Simulation summary

| Crystal | Symmetry | Case | observed | Functional | Remark | Result |
|---|---|---|---|---|---|---|
| Co (111) | Fm3̄m, No. 225 | 10.0 Å film | Co (Fm-3m): mean surface energy = 2.282 J/m² (high temperature, near melting point) | PBEsol | - | surface energy 2.5 J/m2 |
| AuSr₂Ge₃ | Fmmm, No. 69 | - | - | HSE06 | - | density of states within about 0.4 eV of the Fermi level 0.164 states/eV per atom |
| RhFe₂Zr₃ (101) | P4/mmm, No. 123 | 12.0 Å film | - | r2SCAN+rVV10 | - | magnetic moment 0.4 μB/atom |
| Hf₄ZnMgO₁₀ | Amm2, No. 38 | - | - | PBEsol | doubtful | hole mass (harmonic mean over directions) 1.068 m_e |
| Ni₄Co₂Fe₃Mn | Pmm2, No. 25 | - | - | PBEsol | doubtful | density 9.031 g/cm³; mean distance to the nearest neighbour 2.426 Å; lattice constant a 2.443 Å; lattice constant b 3.533 Å; lattice constant c 12.25 Å; mean distance from Fe to its 12 nearest neighbours 2.469 Å |
| ZnSrO₂ | P3₁21, No. 152 | - | - | HSE06 | - | lattice constant a 5.685 Å; lattice constant c 6.538 Å; density 5.036 g/cm³; mean distance to the nearest neighbour 2.058 Å; shortest distance between two atoms 1.922 Å |
| RhZrAs (110) | F4̄3m, No. 216 | 6.4 Å film | - | r²SCAN | - | work function 3.8 eV |
| AlZnCoRh | F4̄3m, No. 216 | neutral missing Al atom, 32-atom cell, from the pure elements | - | HSE06 | doubtful: it includes the strain energy of another functional's geometry | formation energy 0.0 eV |
| RuCr₄ | - | (100)-oriented film, about 10 Å thick ({210} on the underlying cubic axes), with Ta for the outermost Cr | - | r²SCAN | doubtful | magnetic moment 0.3 μB/atom |
| Zn₄MgSe₅ (100) | I4̄, No. 82 | 18.0 Å film | - | BEEF-vdW | - | computed smallest direct gap 1.111 eV |
| Ni₆FeCr | P4/mmm, No. 123 | neutral Cr on the Ni site (next to 4 Cr and 8 Ni), 32-atom cell, from the pure elements | - | SCAN+rVV10 | doubtful: it includes the strain energy of another functional's geometry | formation energy 1.0 eV |
| Ti₂CSi MAX phase | - | substitutional Ga impurity at the Si site, 1 in 8 | - | HSE06 | doubtful: it includes the strain energy of another functional's geometry | substitution energy 0.1 eV |
| Pd₅ScAs | P4/mmm, No. 123 | substitutional Al impurity at the As site, 1 in 4 | - | r2SCAN-L | doubtful: it includes the strain energy of another functional's geometry | substitution energy -0.9 eV |
| Y2Sc4Sn3O2 | I4/mmm | - | - | PBEsol | without LO-TO splitting | highest zone-center phonon 392 cm-1 |
| SnMnSr₃O₇ | I4mm, No. 107 | - | - | r²SCAN | not the ground state | lattice constant a 3.945 Å; lattice constant c 20.35 Å; density 5.751 g/cm³; mean distance to the nearest neighbour 2.098 Å; mean distance from Mn to its 6 nearest neighbours 1.942 Å |
| MgZr3N4 | I4/mmm | - | - | PBEsol | - | lowest optical phonon at the zone centre (negative if imaginary) 198.1 cm⁻¹ |
| TaZrHfTe₂Se₄ | Cm, No. 8 | - | - | r2SCAN+rVV10 | - | density of states within about 0.4 eV of the Fermi level 0.396 states/eV per atom; energy of mixing from HfZrTaTe6 and HfZrTaSe6 in the Cm structure 15.83 meV/atom |
| Ga₈P₃As₅ | P2, No. 3 | neutral missing P atom (site 2 of 2), 32-atom cell, from the pure elements | - | HSE06 | doubtful: it includes the strain energy of another functional's geometry | formation energy 3.9 eV |
| half-Heusler NiTiGe | F4̄3m, No. 216 | - | - | PBEsol | - | volume 15 Å³/atom |
| Sn₂ZnSr | P2₁/m, No. 11 | substitutional Ga impurity at the Zn site, 12.5% Ga | - | HSE06 | - | density of states within about 0.4 eV of the Fermi level 0.224 states/eV per atom |
| Pb4O2SBr2 | C2/m | - | - | HSE12+SOC | doubtful | electron effective mass 0.88 m_e |
| La2AsTe | R-3m | neutral H interstitial, 28-atom cell | - | r2SCAN+D3(BJ)-ATM | - | density of states within about 0.4 eV of the Fermi level 0.368 states/eV per atom |
| In₃Ir | Pnma, No. 62 | - | - | HSE06 | doubtful: it includes the strain energy of another functional's geometry | formation energy -0.3 eV/atom |
| A15 RhCr₃ | - | substitutional Au impurity at the Rh site, 1 in 8 | - | r²SCAN | - | lattice constant a 4.609 Å; mean distance from the doped site to its 12 nearest neighbours 2.638 Å; change in volume per atom 0.990 % |
| SnZnAu₂Sr | I4̄m2, No. 119 | - | - | HSE06 | - | computed band gap 0.0 eV |
| FeIr3Zn2 | Cmmm | (010) surface, 6.3 Å film | - | PBEsol | - | magnetic moment 0.6 μB/atom |
| VNbO₅ (100) | P4/nmm, No. 129 | 6.8 Å film | - | PBEsol | - | computed band gap 2.4 eV |
| AuRbK₃Br₂Cl | Pm, No. 6 | - | - | rVV10 | doubtful: it includes the strain energy of another functional's geometry | energy of mixing from Rb4AuBr2Cl and K4AuBr2Cl in the P2/m structure 1.476 meV/atom |
| CrThS₃ (001) | Pnma, No. 62 | 5.8 Å film | - | HSE06 | not the ground state | largest spin moment on one atom 3.372 μB |
| SnPtSc | P6̄2m, No. 189 | - | - | MS2 | - | reflectance at 589 nm 50.83 %; refractive index at 589 nm 4.263; extinction coefficient at 589 nm 2.642; refractive index at 193 nm 1.591; extinction coefficient at 193 nm 2.337 |
| Cu₂IrMg₄ (0001) | R3̄m, No. 166 | 21.1 Å film | - | PBEsol | - | work function 3.4 eV |
| InPtZr (110) | F4̄3m, No. 216 | 11.2 Å film | - | r²SCAN | - | surface energy 1.5 J/m2 |